First-principles data

* BiCu15CdZn8Ge7S32 (P-4, No. 81): r2SCAN shear modulus G 30 GPa, modulus of elasticity in tension 80 GPa